Computed values

Task: estimate the r²SCAN+rVV10 result for the etch step (*Si)2(*SiCl)SiCl + F(g) → (*Si)2SiClF + *SiCl• (F• breaking the Si-Si dimer bond) on Si(100)-(2×1) surface with every surface dimer terminated by one Cl per atom (periodic surface cell, 1.18 nm² in area) (remark: this method missed its lab check on barriers; no saddle was found; semilocal DFT tends to lower or remove radicals' barriers).
Answer: E_a from the initial state of the path 0.00 eV

Task: estimate the HSE06 ΔSCF on r²SCAN+rVV10 geometries result for a C atom (in C6H19N3OTa; bonded to 3 H and N; one of 6 alike) of the adsorbed product of the step O-Ta(NMe2)4* + H2O → O-Ta(NMe2)3(OH)* + HNMe2 (earlier: Ta(NMe2)5 binds at O-H and loses NMe2 as HNMe2) on amorphous InGaZnO4 with 6.9 OH per nm² (coverage 0.86 per nm²) (remark: not checked against measurements; one small patch, and a learned potential made the glass; the surface is metastable, as it has a lower form; the product may have lower forms).
Answer: C 1s core-level shift referenced to C with 3 H neighbours and one N neighbour in Ta(NMe2)5 vapour -0.43 eV

Task: estimate the r²SCAN-D4//ωB97X-D3(BJ) result for the gas-phase ion-pair formation e⁻ + Sn(NMe2)2 → Sn(NMe2)⁻ + NMe2⁺ (rearranged) + e⁻ (remark: not checked against measurements).
Answer: thermochemical threshold at 0 K 7.58 eV

Q: What does HSE06 (partly with r²SCAN force constants) + T-matrix and Boltzmann transport give for Sb on Zr's site in monoclinic ZrO2 (space group P21/c) (charge +1, no free-carrier scattering, 1e20 defects/cm³, 300 K, relaxation-time approximation) (remark: the same calculation in r2SCAN missed its lab check on dopants that give free carriers; the defect's scattering is probably a little low; the host's anharmonic force constants fit less well than usual)?
A: The phonon mean free path at 50% cumulative thermal conductivity is 21 nm.